Computed values

Zn3LaSi (Fmm2) / HSE06 / Debye temperature from elastic constants 387.1 K
Y6Sb5Se (C2/m) / GGA-PBEsol / Debye temperature from elastic constants 281.7 K
Ga5As3Se3 (Pmm2) / GGA-PBEsol / Debye temperature from elastic constants 264.3 K
GaPdRh (I4mm) / GGA-PBEsol / Debye temperature from elastic constants 355.6 K
Ga2ZnSeTe3 (P1) / PET-OMat-S (machine-learned potential) / Debye temperature from elastic constants 206.1 K
ordered RbCl0.8I0.2 (C2/m) / GGA-PBEsol / Debye temperature from elastic constants 155.5 K
Y3MgZnGa (Cm) / SevenNet-l3i5 (machine-learned potential) / Debye temperature from elastic constants 228.3 K
TiHfCdO5 (Cmc2_1) / MACE-MPA-0 (machine-learned potential) / Debye temperature from elastic constants 387.1 K
ZrHfC (P3m1) / GGA-PBEsol / Debye temperature from elastic constants 332.9 K
Ag4Sr4Te3SBr4 (I4mm) / PET-OMAD-S (machine-learned potential) / Debye temperature from elastic constants 151.5 K
RuPtNi2 (I-4m2) / GGA-PBEsol / Debye temperature from elastic constants 427.8 K
Nb5HfC4 (C2/m) / GGA-PBEsol / Debye temperature from elastic constants 521.0 K
ZnSiAsP (I212121) / PET-OMAD-S (machine-learned potential) / Debye temperature from elastic constants 410.8 K
YLaSeS (R3m) / GGA-PBEsol / Debye temperature from elastic constants 302.5 K
V5Ru2 (C2/m) / GGA-PBEsol / Debye temperature from elastic constants 517.5 K
CaSrNH (Imma) / GGA-PBEsol / Debye temperature from elastic constants 426.5 K / maximum phonon frequency at Γ (simulation cell) 854.1 cm^-1